{"compound": "amorphous InGaZnO4 (cooled at 3 K/ps)", "system": "O atom (bonded to 2 Ga and 1 Zn; 3.23 Å from the defect) at an O vacancy (charge +2; the missing O was bonded to 1 In, 1 Ga and 2 Zn; nearest metals Zn at 2.2 Å, In at 2.5 Å, Ga at 2.7 Å, Zn at 3.0 Å and In at 3.5 Å)", "method": "HSE06 on r2SCAN geometries", "remark": "such values missed their lab check; a learned potential made the glass; includes a lasting rearrangement of the glass", "quadrupole coupling C_Q of ¹⁷O [MHz]": -4.89}
{"compound": "α-cristobalite SiO2(101) with 4.9 single silanols per nm²", "system": "band of the O-H stretch of OH bonded to Si (2 modes per cell) at the reacting site before the step Hf-O-H* + ZrCl4 → Hf-O-ZrCl3* + HCl (earlier: HfCl4 binds at O-H and loses Cl as HCl, then H2O replaces the grafted group's Cl with OH, releasing HCl (three times)), 1.6 nm² cell", "method": "r2SCAN+rVV10", "mean length of the stretching bonds [Å]": 0.963, "Cartesian force constant between the bond's two atoms (along the bond) [eV/Å²]": 49.2}